RPBE at r2SCAN's lattice gives N on C's site next to Sn on C's site in C (Fd-3m) (charge -1, Cs symmetry) a mean N–C distance (defect N to 2 C neighbours) of 1.351 Å.